Simulation summary

PBEsol + Landauer transport gives the Σ53 (950)[001] symmetric tilt grain boundary in bcc W (remark: the same calculation in r2SCAN missed its lab check) a specific resistance of 1.15 fΩ m², a mean electron reflection probability of 51.6 % and a Landauer conductance per area of 0.4481 ×10¹⁵ S/m².